First-principles data

| formula | case | functional | remark | passivation reaction energy (negative if exothermic) exchanging atoms with Ge and α-Ga (Fermi level at mid-gap of Al0.25Ga0.75N) [eV] |
|---|---|---|---|---|
| substitutional Ge at the Ga dangling-bond site (three N neighbours) near the interface between Si3N4 and the polar faces of Al0.25Ga0.75N | Al0.25Ga0.75N side of interface 1 with Si3N4 (Al0.25Ga0.75N(0001), metal polarity), distance 0.6 Å | DFT (r2SCAN) | one site in one model; not checked against measurements | 0.82 |